Q: What does r2SCAN+rVV10 give for CoCp(CO)2 adsorbed on Si(100)-(2×1), with one NH2 and one H on each dimer, and every NH2 on the same side of the row (coverage 0.85 × 10¹⁴ cm⁻², molecular state)?
A: The minimum nonbonded Co(ads)···H(surf) distance is 2.93 Å, the maximum adsorption-induced Co–C bond length change is 0.047 Å and the largest Δr(C–C) upon adsorption is -0.035 Å.

Task: estimate the r2SCAN+rVV10 result for CoCp(CO)2 adsorbed on hydroxylated α-Al2O3(0001), with 15.3 bridging OH per nm² (coverage 0.73 × 10¹⁴ cm⁻², molecular state).
Answer: minimum nonbonded Co(ads)···H(surf) distance 2.60 Å, maximum adsorption-induced Co–C bond length change 0.040 Å and largest Δr(C–C) upon adsorption -0.021 Å